First-principles data

Calculations on Ca2ZnTe3 (space group P-3m1, no. 164) with DD-r2SCANH yield a theoretical Eg^dir of 2.346 eV.
With DFT-LDA, we obtain for BaTiO3 (space group R-3, no. 148) (constrained to the BaZrO3 lattice) a theoretical Eg^dir of 3.442 eV. Experiment gives unstrained BaTiO3 (P4mm) a smallest direct gap of 3.05 eV (298 K, optical absorption).
With BEEF-vdW, we obtain for ordered In0.5Ga0.5Te (space group I4/mcm, no. 140) (remark: doubtful: the gap is so narrow that the bands may be crossed or inverted) a theoretical Eg^dir of 0.128 eV.
Calculations on Cs2PdF6 (space group P-3m1, no. 164) (5 GPa) with DFT-LDA yield a theoretical Eg^dir of 2.160 eV.
With r2SCAN meta-GGA, we obtain for ordered GaP0.5As0.5 (space group Pmn2_1, no. 31) a theoretical Eg^dir of 1.580 eV. Measurements on GaP0.5As0.5 (alloy, F-43m) find a smallest direct gap of 2.04 eV (polycrystal, 1e+17 carriers per cm³, 300 K, electroreflectance).
With r2SCAN meta-GGA, we obtain for SrYAgSSe2 (space group Cmcm) a theoretical Eg^dir of 2.182 eV.
Calculations on monoclinic ZrMo2O8 (space group C2/c, no. 15) (-0.75% uniaxial strain parallel to [001]) with DFT (PBEsol) yield a theoretical Eg^dir of 3.019 eV.
With evGW@r2SCAN, we obtain for InHCl (space group I4/mmm) (at 4 GPa) a theoretical Eg^dir of 4.332 eV.
Calculations on Sr4AsBiO (space group I4mm, no. 107) with HISS yield a theoretical Eg^dir of 1.997 eV.
Calculations on BeCd4S5 (space group I-4, no. 82) (2 GPa) with HSE06 hybrid DFT yield a theoretical Eg^dir of 2.681 eV.
With evGW0@r2SCAN, we obtain for tetragonal LiInO2 a theoretical Eg^dir of 4.310 eV.
With r2SCAN meta-GGA, we obtain for RbAgTe (space group P-6m2) a theoretical Eg^dir of 0.875 eV.
With HSE06 hybrid DFT, we obtain for Ba2BeN2 (space group I4/mmm, no. 139) (+1.5% uniaxial strain parallel to [100]) a theoretical Eg^dir of 1.621 eV.
With HSE06 hybrid DFT, we obtain for wolframite-type ScTaO4 (-2% uniaxial strain parallel to [100]) a theoretical Eg^dir of 5.719 eV.
Calculations on ordered BeSn0.5Ge0.5As2 (space group I-4, no. 82) (biaxially strained by -1% in the (001) plane) with HSE06 hybrid DFT yield a theoretical Eg^dir of 1.605 eV, an E(ε) − E(0) of 1.860 meV per atom and a mean in-plane stress σ∥ (positive = tensile) of -1.442 GPa.
With HSE06 hybrid DFT, we obtain for Ba2SiS4 (space group Ama2, no. 40) a theoretical Eg^dir of 4.332 eV.